{"compound": "Pt2TeSeS2", "space_group": "P3m1, no. 156", "system": "1/1 SL", "method": "LDA", "density of states within about 0.4 eV of the Fermi level [states/eV per atom]": 0.281}
{"compound": "TiVN2", "space_group": "R-3m", "system": "4 + 4 superlattice", "method": "r2SCAN", "volume [Å³ per atom]": 9.1}
{"compound": "InAlK2Sb2", "space_group": "Cm, no. 8", "system": "1/1 SL", "method": "SG4", "remark": "doubtful: the gap is so narrow that the bands may be inverted", "mean electron mass [electron masses]": 0.17}
{"compound": "Al2Pd4NbTi", "space_group": "P-6m2, no. 187", "system": "1/1 SL", "method": "r2SCAN", "density [g/cm³]": 8.075, "mean distance to the nearest neighbour [Å]": 2.597, "lattice constant a [Å]": 4.225, "lattice constant c [Å]": 8.253, "mean distance from Nb to its 8 nearest neighbours [Å]": 2.785, "mean distance from Ti to its 8 nearest neighbours [Å]": 2.785}